Calculations on rhombohedral Li₃TiS₃Br (R3m) with r²SCAN yield a V/N of 17.2 Å³/atom. Calculations on Hg2Sb4O5Br4 (P21/c) with r²SCAN yield a calculated Kane energy parameter of the lowest vertical band-to-band transition of 0.06 eV.